Computed values

[GGA-PBE] YFe2B2 (I4/mmm), -4.5% biaxial strain in the (100) plane, other dimensions held: average nearest-neighbour interatomic distance = 2.149 Å, smallest first-neighbour distance of iron = 1.984 Å, distance from iron to the furthest atom in its first coordination sphere = 2.036 Å
[GGA-PBEsol] LaYAlGaO6 (R3) (remark: doubtful: it includes the strain energy of another functional's geometry): enthalpy of formation = -3.1 eV per atom
[r²SCAN] omega-titanium: density of states within about 0.2 eV of the Fermi energy = 0.790 states/eV per atom, average band velocity magnitude at EF = 2.266 10⁵ m/s, energy with respect to the hexagonal close-packed structure = -14.90 meV per atom
[MACE-MPA-0+D3(BJ) (machine-learned potential)] WMoS2Te2 (P-6m2), at 2 GPa: average volume per atom = 20 A^3/atom